Simulation summary

* Cu3In2FeS6 (space group C2): PBEsol (remark: not the ground state) volumetric mass density 4.735 g/cc, mean NN distance 2.297 angstrom, unit-cell edge length a 11.95 angstrom, unit cell dimension b 5.408 angstrom, c-axis lattice parameter 7.609 angstrom, conventional unit cell angle β 107.5 deg